Computed values

| Formula | System | Method | E_ads(S) with this run's functional [eV] |
|---|---|---|---|
| Cu3Au-type Pt₃Sn | (111)-oriented surface | DFT-r2SCAN | -1.44 |